{"formula": "SnO2 (rutile, P4₂/mnm, clean (110) surface)", "case": "ligand transfer O* + PCl3 → O-PCl2* + Cl*, which hands Cl to a top Sn atom (originally bonded to 5 O), simulation cell with a 1.29 nm² cross-section parallel to the surface", "xc": "r2SCAN+rVV10", "remark": "sensitive to the slab's thickness", "length of the new Cl-Sn bond in the product [Å]": 2.36, "length of the new P-O bond in the product [Å]": 1.59}